According to r2SCAN+rVV10, CsSb₂ in C2/m, No. 12 has a formation energy from the elements of -0.45 eV/atom. According to r2SCAN+U, Mn₂I₃Cl in C2, No. 5 has a formation energy from the elements of -1.00 eV/atom. At the r²SCAN level, copper aluminium diselenide (CuAlSe₂) in Pna2₁, No. 33 shows a formation energy from the elements of -0.75 eV/atom. According to PBE, SrMgSi2O6 in C2/c has a formation energy from the elements of -2.90 eV/atom. According to r2SCAN+rVV10, Fe₂BeSi₂ in P4/mmm, No. 123 has a formation energy from the elements of -0.13 eV/atom. According to r²SCAN, Cs₂Pt₄Cd₃ in Ibam, No. 72 has a formation energy from the elements of -0.03 eV/atom. At the r2SCAN+U+rVV10 level, CoICl in P3m1, No. 156 shows a formation energy from the elements of -0.60 eV/atom. According to r²SCAN, BaCu4Al4 in I4/m (no spin) has a formation energy from the elements of -0.26 eV/atom. At the r2SCAN+U level, CuCo3O6 in R32 shows a formation energy from the elements of -1.04 eV/atom. At the PBE level, HfRuGe in P6̄2m, No. 189 shows a formation energy from the elements of -0.72 eV/atom. At the r²SCAN level, Ba₂AuP in P6₃/mmc, No. 194 shows a formation energy from the elements of -1.03 eV/atom. At the r²SCAN level, perovskite lanthanum rhodate shows a formation energy from the elements of -2.39 eV/atom.